First-principles data

HSE predicts that AgTaF$_{6}$ (silver tantalum fluoride) (P4$_{2}$/mcm) has a calculated E$_{g}$ of 5.70 eV.

the learned potential PET-MAD, at its own relaxed structure and not DFT's gives AsTe$_{2}$ (C2/m) a relaxed volume (MLIP only) of 29.96 Å^3/atom, a formation energy E$_{f}$ from a purely MLIP-based relaxation of 0.039 eV atom⁻¹ and a ML-predicted energy above hull at the ML-relaxed geometry of 45 meV atom⁻¹.

GGA-PBE gives Ni$_{2}$Mn$_{5}$O$_{12}$ (nickel manganese oxide) (C2/m) an atomic volume of 10.7 Å^3/atom.

HSE predicts that Cs$_{2}$TeF$_{6}$ (P3m1) has a calculated E$_{g}$ (direct) of 5.88 eV.

r2SCAN+U gives Sr$_{3}$MnNb$_{2}$O$_{9}$ (strontium manganese niobium oxide) (P321) (gap: HSE06, wavelength: 589, thickness: 500) a calculated E$_{P}$ at the smallest direct gap of 0.01 eV.

r2SCAN+U predicts that Rb2FeTiO4 (I-4) has a maximum local moment m$_{max}$ of 3.33 μB, a saturation magnetic polarisation J$_{s}$ of 0.00 T and an energy of the lowest non-ferromagnetic order relative to the ferromagnetic state of -3.4 meV per magnetic atom.

GGA-PBEsol gives Ti2Nb2Cu3 (P6/mmm) a density of 7.65 g/cm³ and a N(E$_{F}$) of 1.06 per eV per atom.

r²SCAN gives Ti$_{3}$PO$_{2}$ (P-3m1) an atomic volume of 11.7 Å^3/atom.